Calculated properties

* stack of α-In2Se3 (fourfold side down), α-In2Se3 (fourfold side down) and α-In2Se3 (fourfold side up) (bottom to top) in AbBcA BaAcB AcBbA stacking, stacking sequence read from the bottom up, capital letters denote anions: rev-vdW-DF2 (remark: not checked against measurements; rough, as the gap is nearly or fully closed) VBM energy with the top-side vacuum level set to zero -5.180 eV, conduction-band minimum (CBM) measured from the upper-surface vacuum level -5.285 eV
* AbA-BcB-AbA-CaC-AcA-stacked 5-layer MoS₂, stacking sequence read from the bottom up, capital letters denote anions: optB86b-vdW (remark: not checked against measurements) VBM energy with the top-side vacuum level set to zero -5.429 eV, conduction-band minimum (CBM) measured from the upper-surface vacuum level -4.486 eV
* a 4-layer stack of WSe2 in AbA BcB AbA BaB stacking, sites lettered from the bottom, anions in capitals: r2SCAN+rVV10 (remark: not checked against measurements) VB edge position at Γ relative to E_vac on the upper side -5.063 eV, layer-projected weight of the valence band maximum (VBM) on layer 1 from the bottom 12 %, layer-projected weight of the valence band maximum (VBM) on layer 2 from the bottom 46 %, layer-projected weight of the valence band maximum (VBM) on layer 3 from the bottom 35 %, layer-projected weight of the valence band maximum (VBM) on layer 4 from the bottom 7 %, EC − E_vac,top at 0.53 of the Γ→K path -3.787 eV
* a 5-layer stack of BN in Ab Ca Bc Cb Ba stacking, sites lettered from the bottom, anions in capitals: rev-vdW-DF2 with spin-orbit coupling (remark: not checked against measurements) valence-band maximum (VBM) energy referenced to the upper vacuum level, at a fraction 0.93 of the path from Γ to K -5.924 eV, layer-projected weight of the valence band maximum (VBM) on layer 1 from the bottom 0.00 %, layer-projected weight of the valence band maximum (VBM) on layer 2 from the bottom 4 %, layer-projected weight of the valence band maximum (VBM) on layer 3 from the bottom 44 %, layer-projected weight of the valence band maximum (VBM) on layer 4 from the bottom 47 %, layer-projected weight of the valence band maximum (VBM) on layer 5 from the bottom 5 %
* 5-layer stack of WS2 in AbA BcB CbC AcA CaC stacking, stacking sequence read from the bottom up, capital letters denote anions: r2SCAN+rVV10 (remark: not checked against measurements) VB edge position at Γ relative to E_vac on the upper side -5.287 eV, layer-projected weight of the valence band maximum (VBM) on layer 1 from the bottom 6 %, layer-projected weight of the valence band maximum (VBM) on layer 2 from the bottom 31 %, layer-projected weight of the valence band maximum (VBM) on layer 3 from the bottom 40 %, layer-projected weight of the valence band maximum (VBM) on layer 4 from the bottom 20 %, layer-projected weight of the valence band maximum (VBM) on layer 5 from the bottom 3 %
* parallel-stacked bilayer InSe in the AbbA BccB configuration, 8 GPa out-of-plane compression, bottom-to-top site notation, anions capitalized: optB86b-vdW (remark: not checked against measurements) VBM energy with the top-side vacuum level set to zero -5.515 eV, conduction-band minimum (CBM) measured from the upper-surface vacuum level -4.767 eV
* monolayer of SnS₂ stacked on an identically oriented ZrS₂ monolayer in the AbC AbC arrangement, stacking sequence read from the bottom up, capital letters denote anions, lattice-matched by strain: rev-vdW-DF2 (remark: not checked against measurements) VBM energy with the top-side vacuum level set to zero -6.662 eV, conduction-band minimum (CBM) measured from the upper-surface vacuum level -5.613 eV
* monolayer GeS in the SnS structure, εxx = εyy = -4%, geometry optimized from a polar structure: PBEsol with spin-orbit coupling (remark: not checked against measurements) valence band maximum relative to the vacuum above (at 0.80 of the way from Γ to X) -3.897 eV, EC − E_vac,top at 0.82 of the Γ→Y path -3.386 eV